Simulation summary

1. solution-phase reaction HF + Si(OH)(PH2)(SiH3)2 → SiF(OH)(PH2)(SiH3) + SiH4 (solvent: water), undissociated molecules at 1 mol/L in pure water, no explicit solvent: r2SCAN-D4/SMD//B3LYP-D4 (remark: checked against only a few measurements; the continuum hydrates HF too weakly) G(products) − G(reactants) at 25 °C -135.9 kJ mol⁻¹
2. solution-phase reaction HF + Ge(SiH3)2(OSiH3)2 → GeF(SiH3)(OSiH3)2 + SiH4 (solvent: water), undissociated molecules at 1 mol/L in pure water, no explicit solvent: ωB97M-V/C-PCM//B3LYP-D4 (remark: checked against only a few measurements) G(products) − G(reactants) at 25 °C -69.5 kJ mol⁻¹
3. H3PO4 + Si(OH)3(OP(O)(OH)2) → P(O)(OH)2(OP(O)(OH)2) + Si(OH)4 (in aqueous solution), undissociated molecules at 1 mol/L in pure water, no explicit solvent: PBE0-D3(BJ)/SMD//B3LYP-D4 (remark: checked against only a few measurements) G(products) − G(reactants) at 25 °C 19.0 kJ mol⁻¹
4. solution-phase reaction HF + Si(GeH3)3(SiH2OH) → SiH2F(OH) + SiH(GeH3)3 (solvent: water), undissociated molecules at 1 mol/L in pure water, no explicit solvent: PBE0-D3(BJ)/SMD//B3LYP-D4 (remark: checked against only a few measurements; the continuum hydrates HF too weakly) G(products) − G(reactants) at 25 °C -113.2 kJ mol⁻¹
5. solution-phase reaction HF + SiH(OH)(AsH2)(SiH3) → SiF(OH)(AsH2)(SiH3) + H2 (solvent: water), undissociated molecules at 1 mol/L in pure water, no explicit solvent: LC-ωPBE-D3(BJ)/SMD//B3LYP-D4 (remark: checked against only a few measurements; the continuum hydrates HF too weakly) G(products) − G(reactants) at 25 °C -107.2 kJ mol⁻¹
6. solution-phase reaction CH3C(O)OOH + SiH2(CH3)(SiH2OH) → CH3COOH + SiH2(CH3)(OSiH2OH) (solvent: water), undissociated molecules at 1 mol/L in pure water, no explicit solvent: ωB97M-V/C-PCM//B3LYP-D4 (remark: checked against only a few measurements) G(products) − G(reactants) at 25 °C -552.9 kJ mol⁻¹
7. solution-phase reaction H2O + Ga(OH)2(OGaF2(H2O))(H2O) → GaF2(OH)(H2O) + Ga(OH)3(H2O) (H2O solvent), undissociated molecules at 1 mol/L in pure water, no explicit solvent: LC-ωPBE-D3(BJ)/SMD//B3LYP-D4 (remark: checked against only a few measurements) G(products) − G(reactants) at 25 °C 39.4 kJ mol⁻¹
8. conversion of NH2OH + Sn(OH)3(OSn(OH)3) to Sn(OH)3(ONH2) + Sn(OH)4 in water, undissociated molecules at 1 mol/L in pure water, no explicit solvent: PBE0-D3(BJ)/SMD//B3LYP-D4 (remark: checked against only a few measurements) G(products) − G(reactants) at 25 °C 8.1 kJ mol⁻¹
9. the aqueous reaction H2O2 + H16Si10 (SMILES [SiH2]1[SiH]2[SiH2][SiH]3[SiH2][SiH]1[SiH2][SiH]([SiH2]2)[SiH2]3) → H2O + H16OSi10 (SMILES O1[SiH2][SiH]2[SiH2][SiH]3[SiH2][SiH]1[SiH2][SiH]([SiH2]2)[SiH2]3), undissociated molecules at 1 mol/L in pure water, no explicit solvent: ωB97M-V/C-PCM//B3LYP-D4 (remark: checked against only a few measurements) G(products) − G(reactants) at 25 °C -465.5 kJ mol⁻¹
10. aqueous reaction Si(CH3)2(OCH2CH3)(CH2OC(O)(C(CH3)(=CH2))) + H2O → Si(OH)(CH3)2(CH2OC(O)(C(CH3)(=CH2))) + CH3CH2OH, undissociated molecules at 1 mol/L in pure water, no explicit solvent: ωB97M-V/C-PCM//B3LYP-D4 (remark: checked against only a few measurements) G(products) − G(reactants) at 25 °C -12.3 kJ mol⁻¹
11. solution-phase reaction HBr + InCl2(AsH2)(H2O) → AsH3 + InBrCl2(H2O) (solvent: water), undissociated molecules at 1 mol/L in pure water, no explicit solvent: LC-ωPBE-D3(BJ)/SMD//B3LYP-D4 (remark: checked against only a few measurements) G(products) − G(reactants) at 25 °C -48.9 kJ mol⁻¹
12. aqueous reaction H3PO4 + [Si(OH)3(OIn(OH)3)]⁻ → [P(O)(OH)2(OIn(OH)3)]⁻ + Si(OH)4, undissociated molecules at 1 mol/L in pure water, no explicit solvent: LC-ωPBE-D3(BJ)/SMD//B3LYP-D4 (remark: checked against only a few measurements) G(products) − G(reactants) at 25 °C -45.3 kJ mol⁻¹
13. the aqueous reaction Si(OH)3(C≡CH) + HF → C2H2 + SiF(OH)3, undissociated molecules at 1 mol/L in pure water, no explicit solvent: r2SCAN-D4/SMD//B3LYP-D4 (remark: checked against only a few measurements; the continuum hydrates HF too weakly) G(products) − G(reactants) at 25 °C -102.7 kJ mol⁻¹
14. solution-phase reaction H2O + Ge(OH)(GeH3)(SiH3)2 → GeH4 + Ge(OH)2(SiH3)2 (solvent: water), undissociated molecules at 1 mol/L in pure water, no explicit solvent: r2SCAN-D4/SMD//B3LYP-D4 (remark: checked against only a few measurements) G(products) − G(reactants) at 25 °C -6.6 kJ mol⁻¹
15. the aqueous reaction H2O + Ga(OH)2(OGaF(OH)(H2O))(H2O) → GaF(OH)2(H2O) + Ga(OH)3(H2O), undissociated molecules at 1 mol/L in pure water, no explicit solvent: PBE0-D3(BJ)/SMD//B3LYP-D4 (remark: checked against only a few measurements) G(products) − G(reactants) at 25 °C 39.5 kJ mol⁻¹
16. solution-phase reaction H2O + InCl2(SbH2)(H2O) → InCl2(OH)(H2O) + SbH3 (solvent: water), undissociated molecules at 1 mol/L in pure water, no explicit solvent: DLPNO-CCSD(T)/CBS//B3LYP-D4 plus ωB97M-V/SMD solvation (remark: checked against only a few measurements) G(products) − G(reactants) at 25 °C 64.9 kJ mol⁻¹
17. solution-phase reaction HCl + GeF(OH)3 → HF + GeCl(OH)3 (solvent: water), undissociated molecules at 1 mol/L in pure water, no explicit solvent: r2SCAN-D4/SMD//B3LYP-D4 (remark: checked against only a few measurements; the continuum hydrates HF too weakly) G(products) − G(reactants) at 25 °C -3.9 kJ mol⁻¹
18. solution-phase reaction HCl + SiH2(SiH3)2 → SiH2Cl(SiH3) + SiH4 (solvent: water), undissociated molecules at 1 mol/L in pure water, no explicit solvent: LC-ωPBE-D3(BJ)/SMD//B3LYP-D4 (remark: checked against only a few measurements) G(products) − G(reactants) at 25 °C -70.9 kJ mol⁻¹
19. the aqueous reaction H2O2 + Si(OH)3(SnH3) → H2O + Si(OH)3(OSnH3), undissociated molecules at 1 mol/L in pure water, no explicit solvent: LC-ωPBE-D3(BJ)/SMD//B3LYP-D4 (remark: checked against only a few measurements) G(products) − G(reactants) at 25 °C -464.8 kJ mol⁻¹
20. solution-phase reaction H2O2 + GeF3(OSiH3) → GeF3(OOH) + SiH3(OH) (solvent: water), undissociated molecules at 1 mol/L in pure water, no explicit solvent: ωB97M-V/C-PCM//B3LYP-D4 (remark: checked against only a few measurements) G(products) − G(reactants) at 25 °C 29.9 kJ mol⁻¹
21. aqueous reaction H3PO4 + Si(OH)3(OSi(OH)2(NHSiH3)) → SiH3(NH2) + Si(OH)2(OSi(OH)3)(OP(O)(OH)2), undissociated molecules at 1 mol/L in pure water, no explicit solvent: LC-ωPBE-D3(BJ)/SMD//B3LYP-D4 (remark: checked against only a few measurements) G(products) − G(reactants) at 25 °C -36.8 kJ mol⁻¹
22. solution-phase reaction HCl + Al(OH)2(NHAl(OH)2(H2O))(H2O) → Al(OH)2(NH2)(H2O) + AlCl(OH)2(H2O) (H2O solvent), undissociated molecules at 1 mol/L in pure water, no explicit solvent: PBE0-D3(BJ)/SMD//B3LYP-D4 (remark: checked against only a few measurements) G(products) − G(reactants) at 25 °C -68.8 kJ mol⁻¹
23. solution-phase reaction H2O2 + Si(SiH3)4 → H2O + Si(SiH3)3(OSiH3) (solvent: water), undissociated molecules at 1 mol/L in pure water, no explicit solvent: PBE0-D3(BJ)/SMD//B3LYP-D4 (remark: checked against only a few measurements) G(products) − G(reactants) at 25 °C -438.6 kJ mol⁻¹
24. the aqueous reaction H2O2 + GeH2(OH)(GeH3) → H2O + GeH(OH)2(GeH3), undissociated molecules at 1 mol/L in pure water, no explicit solvent: ωB97M-V/C-PCM//B3LYP-D4 (remark: checked against only a few measurements) G(products) − G(reactants) at 25 °C -370.7 kJ mol⁻¹
25. the aqueous reaction H2O2 + Hf(NH2)3(NHHf(NH2)3) → Hf(NH2)4 + Hf(NH2)3(OOH), undissociated molecules at 1 mol/L in pure water, no explicit solvent: LC-ωPBE-D3(BJ)/SMD//B3LYP-D4 (remark: checked against only a few measurements) G(products) − G(reactants) at 25 °C -60.4 kJ mol⁻¹
26. solution-phase reaction H2O2 + GeH(OH)2(SiH3) → H2O + Ge(OH)3(SiH3) (solvent: water), undissociated molecules at 1 mol/L in pure water, no explicit solvent: ωB97M-V/C-PCM//B3LYP-D4 (remark: checked against only a few measurements) G(products) − G(reactants) at 25 °C -377.0 kJ mol⁻¹
27. the aqueous reaction H2O2 + Ge(OH)3(OGeF3) → GeF3(OOH) + Ge(OH)4, undissociated molecules at 1 mol/L in pure water, no explicit solvent: r2SCAN-D4/SMD//B3LYP-D4 (remark: checked against only a few measurements) G(products) − G(reactants) at 25 °C 19.9 kJ mol⁻¹
28. SiF4 + H3PO4 → HF + SiF3(OP(O)(OH)2) in aqueous solution, undissociated molecules at 1 mol/L in pure water, no explicit solvent: LC-ωPBE-D3(BJ)/SMD//B3LYP-D4 (remark: checked against only a few measurements; the continuum hydrates HF too weakly) G(products) − G(reactants) at 25 °C 32.5 kJ mol⁻¹
29. H3PO4 + Si(OH)(NHSiH3)3 → SiH3(NH2) + Si(OH)(NHSiH3)2(OP(O)(OH)2) in aqueous solution, undissociated molecules at 1 mol/L in pure water, no explicit solvent: ωB97M-V/C-PCM//B3LYP-D4 (remark: checked against only a few measurements) G(products) − G(reactants) at 25 °C -39.7 kJ mol⁻¹
30. conversion of H2O2 + Zr(OH)3(OZrF(OH)2) to ZrF(OH)2(OOH) + Zr(OH)4 in water, undissociated molecules at 1 mol/L in pure water, no explicit solvent: ωB97M-V/C-PCM//B3LYP-D4 (remark: checked against only a few measurements) G(products) − G(reactants) at 25 °C 0.1 kJ mol⁻¹
31. the aqueous reaction H2O2 + In(OH)2(OGa(OH)2(H2O))(H2O) → Ga(OH)2(OOH)(H2O) + In(OH)3(H2O), undissociated molecules at 1 mol/L in pure water, no explicit solvent: DLPNO-CCSD(T)/CBS//B3LYP-D4 plus ωB97M-V/SMD solvation (remark: checked against only a few measurements) G(products) − G(reactants) at 25 °C 39.9 kJ mol⁻¹
32. solution-phase reaction CH3C(O)OOH + Si(GeH3)(OSiH3)3 → CH3COOH + Si(OGeH3)(OSiH3)3 (solvent: water), undissociated molecules at 1 mol/L in pure water, no explicit solvent: LC-ωPBE-D3(BJ)/SMD//B3LYP-D4 (remark: checked against only a few measurements) G(products) − G(reactants) at 25 °C -471.8 kJ mol⁻¹